DFT results

## BaAg<sub>4</sub>As<sub>2</sub> in R-3m, No. 166
r2SCAN results
net magnetization: 0.0 μB per atom

## Li4NpO5 in I4/m
r2SCAN results
net magnetization: 0.0 μB per atom

## Ce3AlN in Pm-3m
PBEsol results
net magnetization: 0.4 μB per atom

## Mo<sub>2</sub>ReAlSi<sub>5</sub> in I4mm, No. 107
r2SCAN results
net magnetization: 0.0 μB per atom

## KAgO in Cmme, No. 67
r2SCAN results
net magnetization: 0.0 μB per atom

## K<sub>2</sub>TiSi<sub>4</sub>O<sub>11</sub> in I4, No. 79
r2SCAN results
net magnetization: 0.0 μB per atom

## Ba(OH)F in Pmn21
r2SCAN results
net magnetization: 0.0 μB per atom

## Ca<sub>2</sub>LaPd<sub>2</sub> in R-3, No. 148
r2SCAN results
net magnetization: 0.0 μB per atom

## Ac<sub>4</sub>In<sub>3</sub> in I-43d, No. 220
PBE results
net magnetization: 0.0 μB per atom

## RhTe<sub>3</sub> in Pnma, No. 62
r2SCAN+D4 results
net magnetization: 0.0 μB per atom

## AlC<sub>2</sub>N<sub>3</sub>Te in Pmmn, No. 59
r2SCAN+rVV10 results
net magnetization: 0.0 μB per atom

## RaAu<sub>2</sub> in I4<sub>1</sub>/amd, No. 141
r2SCAN results
net magnetization: 0.0 μB per atom

## K4Au7Ge2 in R-3m
r2SCAN results
net magnetization: 0.0 μB per atom

## Zr3O in R32
r2SCAN+rVV10 results
net magnetization: 0.0 μB per atom

## Tl2IBr in P4/mmm
r2SCAN+rVV10 results
net magnetization: 0.0 μB per atom

## Y<sub>2</sub>NH<sub>2</sub> in P-3m1, No. 164
PBEsol results
net magnetization: 0.0 μB per atom

## Ca<sub>3</sub>CuZr<sub>2</sub>N<sub>4</sub> in R3m, No. 160
r2SCAN+rVV10 results
net magnetization: 0.0 μB per atom

## Zr<sub>6</sub>TcTe<sub>2</sub> in P-62m, No. 189
r2SCAN results
remark: the magnetic order is undecided
net magnetization: 0.0 μB per atom

## CsK<sub>2</sub>BiF<sub>6</sub> in Cmmm, No. 65
HSE06 results
net magnetization: 0.0 μB per atom

## Ni<sub>2</sub>Zn<sub>2</sub>Ga in I4/mmm, No. 139
r2SCAN results
net magnetization: 0.0 μB per atom

## CaTe<sub>2</sub>O<sub>5</sub> in Pbcn, No. 60
r2SCAN+rVV10 results
net magnetization: 0.0 μB per atom

## Zn<sub>2</sub>InTe<sub>2</sub>Cl<sub>3</sub> in C2, No. 5
r2SCAN results
net magnetization: 0.0 μB per atom

## Na<sub>2</sub>MgF<sub>4</sub> in Pbca, No. 61
r2SCAN+rVV10 results
net magnetization: 0.0 μB per atom

## LuAgCdSe<sub>3</sub> in Imm2, No. 44
PBEsol results
net magnetization: 0.0 μB per atom